Computed values

At the r²SCAN level, a neutral O vacancy (site 6 of 6) in WReO6 (Cmmm) (24-atom cell) shows a density of states within about 0.4 eV of the Fermi energy of 0.264 states/eV per atom. At the Stillinger-Weber (force field) level, CdZn2S2Se (#119) shows an atomic volume of 22.6 A^3/atom.